HSE06 on r2SCAN geometries gives an O atom (bonded to 2 In, 1 Ga and 1 Zn; 3.74 Å from the defect) at an O vacancy (charge +2; the missing O was bonded to 1 In, 1 Ga and 1 Zn; nearest metals In at 2.1 Å, Ga at 2.3 Å, Zn at 2.4 Å, In at 3.0 Å and In at 3.4 Å) in am-InGaZnO<sub>4</sub> (remark: such values missed their lab check; a learned potential made the glass) a quadrupole coupling C_Q of ¹⁷O of -2.24 MHz.